## Rh2RuO6 (P42/mnm)
r2SCAN results
density: 7.16 g/cm³
energy above competing phases: -8 meV/atom
cohesive energy: 4.87 eV/atom
states at Fermi level: 0.35 per eV per atom

## Ti₂V₃N₅ (No. 12)
r2SCAN results
density: 5.75 g/cm³
energy above competing phases: 39 meV/atom
states at Fermi level: 0.28 per eV per atom

## ReCoCu₂AuGe (No. 139)
r2SCAN results
largest atomic moment: 0.71 μB
magnetisation: 0.00 T
size of the spin polarisation at Fermi level: 0.00 %
lead of parallel spins over the best other order: -9 meV per magnetic atom

## YBiFeMoO₇ (No. 9)
HSE06 results
mean altermagnetic splitting in HSE06: 0.254 eV